compound  symmetry  system  functional  result  expt.
thallium lanthanum selenide TlLaSe2  R-3m  -  r2SCAN+rVV10  atomic volume 31.8 Å3/atom  -
PdGa  P213  -  DFT (r2SCAN)  electrical resistivity of a square nanowire 8 nm wide at room temperature (r2SCAN) 37.1 μΩ·cm  -
ZnGa2SiN4  I-42m  -  hybrid DFT (HSE06)  calculated direct gap E_g^dir 3.99 eV  -
lithium silver telluride Li2Ag4Te3  P21/c  -  r2SCAN+D4  modulus of rigidity 16 GPa; Young's modulus of elasticity 42 GPa  -
tungsten molybdenum oxide WMoO6  Pm  -  evGW0 from r2SCAN  minimum vertical QP gap in eigenvalue-only self-consistent GW with fixed W (evGW0) 4.40 eV  -
VMn2Co3Ge2Si  Amm2  -  DFT (r2SCAN)  mass per unit volume 7.41 g/cm^3; energy above the convex hull of competing phases 23 meV/atom; atomisation energy per atom 4.55 eV per atom; total density of states (TDOS) at E_F 0.20 per eV per atom  -
tetragonal bismuth oxyiodide  -  temperature: 300  r2SCAN+rVV10  lattice thermal conductivity κ_L in the c direction at room temperature from the phonon BTE with the r2SCAN functional 0.57 W/(m·K)  -
LaNiGa2 intermetallic  Cmcm  -  DFT (r2SCAN)  modulus of rigidity 38 GPa; Young's modulus of elasticity 100 GPa  -
indium bromide In3Br4  Pm-3m  -  r2SCAN+rVV10  modulus of rigidity 6 GPa; Young's modulus of elasticity 16 GPa  -
Na4Al3Ge3O12Br  P-43n  -  DFT (r2SCAN)  modulus of rigidity 25 GPa; Young's modulus of elasticity 65 GPa  -
NaBiS2 (sodium bismuth sulfide)  R-3m  -  DFT (r2SCAN)  atomic volume 23.9 Å3/atom  -
gamma-GeTe  Pnma  -  r2SCAN+rVV10  calculated band gap 0.27 eV  GeTe (amorphous): optical gap = 0.7 eV (amorphous)
FeTi3Nb2O12  Cmmm  -  Meep, on r2SCAN+U with the gap of HSE06  extinction ratio of the wire-grid polariser at a wavelength of 248 nm 38.0 dB; wire-grid polarizer transmittance at 248 nm 44 %  -
Pb8NiSi6O21  R-3c  -  hybrid DFT (HSE06)  calculated band gap 4.34 eV  -
Zn2In3VO9  Cmcm  -  hybrid DFT (HSE06)  calculated direct gap E_g^dir 3.64 eV; mass per unit volume 6.29 g/cm^3; energy above the convex hull of competing phases 20 meV/atom  -
Cs5Ag2PO4  P-42m  -  DFT (r2SCAN)  mass per unit volume 4.49 g/cm^3; energy above the convex hull of competing phases 130 meV/atom; atomisation energy per atom 3.43 eV per atom  -
Ti3TaN4  Pm-3m  -  DFT (PBEsol)  net magnetic moment μ 0.00 Bohr magnetons per atom  -
hexagonal niobium diboride  -  -  DFT (r2SCAN)  modulus of rigidity 210 GPa; Young's modulus of elasticity 510 GPa  Young's modulus = 630 GPa
tungsten rhenium carbide WRe8C  R3m  -  DFT (r2SCAN)  mass per unit volume 20.13 g/cm^3; energy above the convex hull of competing phases 134 meV/atom; atomisation energy per atom 7.49 eV per atom; total density of states (TDOS) at E_F 0.72 per eV per atom  -
Ga4SnGeTe2  I-42m  -  r2SCAN+rVV10  K_0 51 GPa  -
Pb2Se7O16  P1  temperature: 300  Boltzmann equation in r2SCAN  average phonon broadening relative to mode frequency at room temperature from the BTE with the r2SCAN functional 11.85 %  -
lithium lutetium molybdenum oxide LiLuMo2O8  I-4  -  MPB, on r2SCAN with the gap of HSE06  shortest anomalous-dispersion wavelength λ_min of a waveguide 614 nm  -
LiAg2SbSeS3  P1  -  DFT (r2SCAN)  ΔH_f -0.44 eV per atom  -
potassium samarium iodide K3SmI6  P21/c  -  HSE06 with independent particles  V_d (HSE06 bands) 19.9; HSE06 high-frequency dielectric constant in the independent-particle approximation 3.45; absorption coefficient α at λ = 193 nm from the HSE06 band structure 41.50 per μm  -